formula	space group	case	method	remark	result
ordered Ge<sub>0.5</sub>Si<sub>0.5</sub>O<sub>2</sub>	Pmmm	substitutional Fe on the Ge site (Fe<sub>Ge</sub>) (site 1 of 2), 16.7% Fe	RPBE	-	cell spin magnetic moment 2 μB; max. atomic spin moment m<sub>s</sub> 1.599 μB
L12-ordered Pt<sub>3</sub>Ni	-	substitutional Ru on the Ni site (Ru<sub>Ni</sub>), 1 in 8	r²SCAN+rVV10	doubtful	cell spin magnetic moment 13.93 μB